Computed values

Compound	Symmetry	Theory	Remark	Mixing energy relative to W2Mo and Ta2Mo in the Fmmm structure [meV per atom]
orthorhombic TaW3Mo2	Amm2	DFT (PBE)	doubtful: it includes the strain energy of another functional's geometry	-47.42